Simulation summary

Task: estimate the harmonic transition-state theory on rev-vdW-DF2 result for the reaction Al(N(CH3)2)I* → AlI* + N(CH3)2* on Al-terminated Al3Ta(110) (remark: this method missed its lab check on barriers; the surface itself rearranges).
Answer: log10 of the backward rate constant in s⁻¹ (300 °C, per site at unit coverages) 8.7

Q: What does r²SCAN give for an O atom (bonded to 4 In; 2.78 Å from the defect) at interstitial H (charge -1; as H on metal; nearest metals In at 1.8 Å, In at 2.1 Å, In at 3.1 Å, In at 3.5 Å and In at 3.7 Å) in amorphous In-Ga oxide (In:Ga = 3:1) (remark: such values missed their lab check; a learned potential made the glass; usually not the lowest form at this charge)?
A: The quadrupole coupling C_Q of ¹⁷O is 1.96 MHz and the field-gradient asymmetry η is 0.11.